formula; system; functional; remark; average length of the bonds undergoing the stretching vibration [Å]
α-cristobalite SiO2(101) with 4.9 single silanols per nm²; "band of the Si-O stretch of OH bonded to Si (mixed with the motion of the slab's own bonds; the higher in wavenumber of 2 such; 2 modes per cell) at the reacting site after the step O-SiMe3* + ZrCl4 → O-ZrCl3* + SiMe3Cl (earlier: SiMe3(NMe2) binds at O-H and loses NMe2 as HNMe2), 1.6 nm² cell"; DFT (PBEsol); the product may have lower forms; 1.623